Simulation summary

Crystal  Space group  System  Method  Remark  Result
α-quartz germanium dioxide  P3_121  Cu_i migration, path: the lowest for long-range travel along one line, charge +2  DFT-PBEsol  a rival form or path lies close; the supercell may bias an open shell's anisotropy; not checked against measurements  biaxial strain sensitivity of the activation energy for migration, (001) plane, tension positive -1 meV/%; lowest (signed) strain coefficient of the migration energy among orientations, under uniaxial tension along [100] -6 meV/%; (∂Em/∂ε)_max over orientations, uniaxial stress along [100], tension positive 10 meV/%
CaF2 (calcium fluoride)  Fm-3m  Ti_i migration, path: the lowest for long-range travel, charge +2  DFT-HSE06  the supercell may bias an open shell's anisotropy; not checked against measurements  minimum ∂Em/∂ε_biax over orientations, (001) plane, tensile strain positive -154 meV/%; strain derivative of the migration barrier for biaxial strain in the (001) plane (tensile positive), maximum over orientations -61 meV/%; lowest (signed) strain coefficient of the migration energy among orientations, under uniaxial tension along [110] -119 meV/%; (∂Em/∂ε)_max over orientations, uniaxial stress along [110], tension positive 59 meV/%